Simulation summary

HSE06 predicts that copper at the silicon position in α-quartz silicon dioxide (charge 0, spin 3/2, about C2 symmetry, nucleus: O with 2 Si at 1.61 Å, 4.25 Å from the atom with the most spin, mean of 2 alike) has a ¹⁷O HFC principal value Aii (lowest in magnitude) of -1.91 MHz, a principal component of A(¹⁷O) with the second-largest magnitude of -2.03 MHz, an oxygen-17 hyperfine interaction tensor eigenvalue farthest from zero of -4.96 MHz and a core-polarization contribution to the ¹⁷O isotropic hyperfine coupling constant of 0.74 MHz.